First-principles data

[r²SCAN] K8Ag2Au2Bi3Sb [Cm] (remark: doubtful: it includes the strain energy of another functional's geometry): energy relative to the composition-weighted average of K4AgAuSb2 and K4AgAuBi2 in their C2/m forms = 0.590 meV atom⁻¹